{"compound": "CuPd", "space_group": "P4/mmm", "system": "fixed AuCu cell", "method": "r²SCAN", "lowest zone-centre optic mode frequency (negative when imaginary) [1/cm]": 137.1}
{"compound": "Ni₂ZrSi₂", "space_group": "I4/mmm", "system": "(001) in-plane biaxial strain of +2.4%", "method": "TM", "N(E) within ~0.2 eV of E_F [states/eV per atom]": 0.528, "E(ε) − E(0) [meV/atom]": 10.74, "mean biaxial stress (tension positive) [GPa]": 5.491}
{"compound": "Zn₃PbSe₃Te", "space_group": "P3m1", "method": "r²SCAN", "orientationally averaged effective hole mass (harmonic average) [m0]": 0.376}
{"compound": "half-Heusler SnAlLi", "method": "PBEsol", "bulk modulus K [GPa]": 48}
{"compound": "CsTaOBr2Cl2", "space_group": "C2", "method": "SevenNet-0 (machine-learned potential)", "polycrystalline shear wave velocity [km/s]": 1.218, "Debye temperature Θ_D from the average sound velocity [K]": 128.4}
{"compound": "In₄GeS₃", "space_group": "I4/mmm", "method": "HSE12", "calculated band gap [eV]": 0.00}
{"compound": "Tl₆Si₅", "space_group": "R3̄c", "method": "HSE06", "remark": "without LO-TO splitting", "highest optical phonon frequency at Γ [1/cm]": 420}
{"compound": "AlIn₃Sc₂N₆", "space_group": "Cmmm", "method": "PET-OMAD-S (machine-learned potential)", "bulk modulus K [GPa]": 186}